Computed values

Ba2MgSeO6 (space group Fm-3m), neutral Mg vacancy, 40-atom cell by WC (remark: doubtful: the moment doesn't fit the electron count, so bands are partly filled on this k-mesh) → total spin moment per cell 0.659 μB, highest spin magnetic moment among all atomic sites 0.042 μB